The recoil ejection of Zn from the surface of bare wz-ZnO(10-10) (Zn recoil of 10.81 eV, one trajectory, polar 50° from the outward normal, azimuth random among open directions, Zn 0.34 Å below the topmost atom with 3 bonds to surface O atoms, 1.34 nm² cell, 0 K) was studied in r2SCAN molecular dynamics (remark: may be off, as the trajectory didn't conserve energy well), where its maximum attractive force on the departing Zn atom equals 2.84 eV/Å, its upward displacement of the Zn atom at maximum force equals 1.05 angstrom, its polar angle of the outgoing velocity as the Zn comes free equals 69 degrees, its lateral kinetic energy of the Zn atom as it clears the surface equals 2.44 eV, its slab KE as Zn clears the surface equals 1.37 eV and its maximum atomic displacement in the slab as the Zn atom clears the surface equals 0.90 angstrom.